Calculated properties

Ba3Gd2O7 (I4/mmm); r²SCAN; current spin polarization 100 %
AuNaH2 (#166); r²SCAN; bulk elastic modulus 23 GPa